Calculated properties

[rVV10] Zr₂TiSn₂Se₁₀ [C2/m]: V/N = 25.9 Å3/atom